At the DFT-r2SCAN level, Ca3Sc2S5 (C2/m) shows a width of the clear window above the lowest plasmon of 1.67 eV, a chroma C* of 12, a lightness L* of 33, a redness a* of 11, a yellowness b* of -5 and a least plasma energy over polarisations of 2.37 eV.

At the DFT-r2SCAN level, Zn15Al4O20 (I-4) shows a width of the clear window above the lowest plasmon of 3.18 eV, a width of the hyperbolic range of photon energy of 0.00 eV, a chroma C* of 18, a lightness L* of 16, a redness a* of -4 and a yellowness b* of -18.

At the DFT-r2SCAN level, CuSeS (P2_13) shows a width of the clear window above the lowest plasmon of 0.00 eV, a width of the hyperbolic range of photon energy of 0.00 eV, a chroma C* of 22, a lightness L* of 55, a yellowness b* of -19 and a least plasma energy over polarisations of 3.96 eV.

At the DFT-r2SCAN level, Sr2VMoO6 (Fm-3m) shows a width of the clear window above the lowest plasmon of 1.66 eV, a chroma C* of 79, a lightness L* of 52, a redness a* of 71, a yellowness b* of 36 and a least plasma energy over polarisations of 0.04 eV.

At the DFT-r2SCAN level, LiCu2GaS4 (I-4) shows a width of the clear window above the lowest plasmon of 0.00 eV, a width of the hyperbolic range of photon energy of 0.00 eV, a chroma C* of 19, a lightness L* of 32, a redness a* of 17 and a yellowness b* of -7.

According to r2SCAN+rVV10, Sr3LaGe4O12 (Im-3m) has a width of the clear window above the lowest plasmon of 3.57 eV, a width of the hyperbolic range of photon energy of 0.00 eV, a chroma C* of 21, a lightness L* of 17, a redness a* of -3 and a yellowness b* of -21.

According to r2SCAN+rVV10, Zr3Al3C5 (P6_3/mmc) has a width of the clear window above the lowest plasmon of 0.13 eV, a width of the hyperbolic range of photon energy of 0.73 eV, a chroma C* of 9, a lightness L* of 59, a redness a* of 6 and a yellowness b* of -7.

At the DFT-r2SCAN level, Ba3C6NF2 (R3m) shows a width of the clear window above the lowest plasmon of 0.66 eV, a width of the hyperbolic range of photon energy of 1.17 eV, a chroma C* of 17, a lightness L* of 34, a redness a* of 10 and a yellowness b* of -13.